DFT results

Crystal	Symmetry	Case	Theory	Remark	Result
VCr2Mn	I4/mmm	(100) surface, 8.0 Å film	r²SCAN	-	work function 4.88 eV
NiNb5(010) surface	Cmmm	13.2 Å slab	r²SCAN	-	average nearest-neighbor distance 2.684 Å; vertical distance between the film's topmost and bottommost nuclei 11.06 Å; separation of the closest pair of atoms 2.587 Å
SnRh6Sb	Fm-3m	neutral vacant rhodium site (Va_{Rh}), vs. pure elements, 32 atoms/cell	PBEsol	-	E_form 1.57 eV
K2PuCl6	C2/m	(110) surface, 11.7 Å film	PBEsol	-	average nearest-neighbor distance 2.692 Å; separation of the closest pair of atoms 2.560 Å
Ag2Pd(100) surface	Pnma	11.5 Å slab	HSE06	doubtful: it includes the strain energy of another functional's geometry	surface energy γ 1.10 J m⁻²
Ni3Mg2As(10-10) surface	P6_3/mmc	12.9 Å slab	r²SCAN	-	electronic density of states near the Fermi level (within about 0.2 eV) 0.584 states/eV per atom
Ti2C	Fd-3m	neutral carbon self-interstitial (C_{i}), 24-atom cell, Ti-rich growth conditions	PET-MAD-S 1.6 (machine-learned potential)	-	E_form 0.10 eV
FeV3Hf2	R-3m	neutral hafnium on the iron site (Hf_{Fe}), vs. pure elements, 24 atoms/cell	LDA	doubtful: it includes the strain energy of another functional's geometry	E_form 1.55 eV
AlTi3O	Cmcm	neutral vacant titanium site (Va_{Ti}) (15-fold site), vs. pure elements, 30 atoms/cell	PBEsol	-	E_form 2.37 eV
CuIr3	P4/mmm	-	PBEsol	-	electronic density of states near the Fermi level (within about 0.4 eV) 0.802 states/eV per atom; arithmetic mean of the Voigt and Reuss shear moduli 168.2 GPa; Hill-averaged Young's modulus 427.2 GPa; C11 602.6 GPa; C12 150.5 GPa; C13 229.8 GPa
W2NbC3	P-6m2	nitrogen dopant on a carbon site (N_{C}) (next to 6 W), substituted fraction x = 1/12	PET-MAD-S 1.6 (machine-learned potential)	-	ΔE_sub -0.82 eV
B2PSb	R3m	neutral fluorine interstitial defect (F_{i}), periodic cell with 32 atoms	LDA	doubtful: the moment doesn't fit the electron count, so bands are partly filled on this k-mesh	total spin magnetic moment of the cell 0.623 μB; maximum local spin moment 0.095 μB
Mg9Si5	P6_3/m	lead dopant on a silicon site (Pb_{Si}) (site 3 of 3), substituted fraction x = 1/10	optB88-vdW	-	electronic density of states near the Fermi level (within about 0.4 eV) 0.105 states/eV per atom
Mg2SiGeP2As2	C2	-	HSE06	-	average distance d_avg from Si to the 4 nearest atoms 2.300 Å; average distance d_avg from Ge to the 4 nearest atoms 2.382 Å
Al3IrTa2	P6_3/mmc	-	HSE06	-	electronic density of states near the Fermi level (within about 0.4 eV) 0.406 states/eV per atom
Sc2N(11-20) surface	P6_3mc	6.4 Å slab	r2SCAN+D3(BJ)	-	electronic density of states near the Fermi level (within about 0.2 eV) 1.037 states/eV per atom
ordered Si1.5Ge0.5C	Pmn2_1	neutral silicon on the germanium site (Si_{Ge}), vs. pure elements, 24 atoms/cell	HSE06	doubtful: it includes the strain energy of another functional's geometry	E_form -0.19 eV
delafossite CuYO2	R-3m	tin dopant on an yttrium site (Sn_{Y}), substituted fraction x = 1/7	r²SCAN	-	a 3.523 Å; lattice parameter c 17.11 Å; mean dopant-site bond length (CN = 6) 2.270 Å; change in cell volume per atom -0.129 %
WTa4Te10	Cm	-	rVV10	-	electronic density of states near the Fermi level (within about 0.4 eV) 0.632 states/eV per atom
InYBa2Se5	P2_1	-	r²SCAN	-	a 4.288 Å; cell parameter along the b axis 13.43 Å; lattice parameter c 9.746 Å
WB2(11-20) surface	R-3m	4.5 Å slab	HSE06	-	electronic density of states near the Fermi level (within about 0.2 eV) 0.104 states/eV per atom
Fe8Sc3Mg	R3m	neutral vacant scandium site (Va_{Sc}) (next to 12 Fe and 4 Sc), vs. pure elements, 36 atoms/cell	PBEsol	-	E_form 3.81 eV
PtLaAs(110) surface	I4_1md	5.9 Å slab	r²SCAN	-	electron affinity χ 3.30 eV
Y8S7	I4/mmm	Sc substituting for Y (6-fold site), 1 in 16	r²SCAN	-	a 7.752 Å; lattice parameter c 10.97 Å; mean dopant-site bond length (CN = 6) 2.680 Å; change in cell volume per atom -1.090 %